Computed values

- Sn2GeRuS4 (space group Cmc21), temperature: 300: HSE lattice thermal conductivity (LTC) along the highest-LTC direction, HSE06-BTE, 300 K 4.65 W/m-K, direction-averaged LTC in the isotopically pure limit at room temperature (phonon BTE at the HSE06 level) 4.34 W/m-K, HSE06-BTE ratio of four-phonon to total scattering for heat-conducting modes at room temperature 11.0 %, phonon mean-free-path at a normalised accumulated thermal conductivity of 0.5 at room temperature (Peierls–Boltzmann equation, HSE06) 53.7 nm, κ$_{lat}$ (a axis, 300 K, HSE06 BTE) 4.65 W/m-K, HSE06-BTE κ$_{l}$ ∥ b at room temperature 4.39 W/m-K